{"compound": "CuMg2Li2(01-12) slab", "space_group": "R-3m, no. 166", "method": "r²SCAN", "surface formation energy [J m-2]": 0.8}
{"compound": "Mn2YbSb2(10-10) slab", "space_group": "P-3m1, no. 164", "method": "r²SCAN", "surface formation energy [J m-2]": 0.8}